Crystal  Space group  Method  Computed band gap [eV]  experiment
ScMnSi  P-62m  r2SCAN  0.00  -
cubic SrSnO3  Pm-3m  HSE06  3.15  SrSnO3 (perovskite, Pnma): optical gap = 4.06 eV
Sn4B2O11  P-1  HSE06  3.02  -
MgSe  P6_3/mmc  HSE06  3.06  MgSe (zinc blende, F-43m): band gap = 4.05 eV (300 K)
Ti2NbCl3  C2/m  r2SCAN+D4  0.00  -
Mg2HfO4  P4122  r2SCAN+rVV10  5.61  -
Lu2O2(O2)  C2/m  r2SCAN  4.30  -
BaAl2O4  P6322  HSE06  5.61  BaAl2O4 (P63): band gap = 5.8 eV (approximate)
HfCl2  P6_3/mmc  HSE06  1.38  -
ZnGeP2  Pna2_1  HSE06  1.72  ZnGeP2 (chalcopyrite, I-42d): band gap = 2.2 eV (298 K)
AsS2  C222_1  G0W0 with spin-orbit coupling  3.00  -
KCuCO3  Cmce  HSE06  3.80  -